First-principles data

| Compound | Case | Functional | Remark | log10(rate on oxidised W / rate on SiO₂) at 150 °C | log10(rate on oxidised W / rate on SiO₂) at 250 °C | log10(rate on oxidised W / rate on SiO₂) at 350 °C |
|---|---|---|---|---|---|---|
| a-WO₃ vs. a-SiO₂ substrate pair (the former modeling W native oxide with 4.1 OH/nm², the latter with 4.1 OH/nm²) | initial uptake of dicarbonyl(methylcyclopentadienyl)(nitrosyl)molybdenum with no inhibitor, precursor at 10 Pa | transition-state theory on r2SCAN+rVV10 (no better than guessing on published processes) | this method missed its lab check on sticking probabilities; first steps on ideal surfaces, not a film's selectivity; one patch of a glass that a learned potential made; the slab has a lower form; this approach missed its lab check on selectivity; uptake on oxidised W may be too low | 7.7 | 6.2 | 5.2 |